First-principles data

SiTa2Ti3 [P6_3/mmc]; LDA (remark: doubtful: it includes the strain energy of another functional's geometry); formation energy: -0.18 eV atom⁻¹
MoNb2S8W [Pmm2]; r²SCAN (remark: doubtful: it includes the strain energy of another functional's geometry); formation energy: -1.08 eV atom⁻¹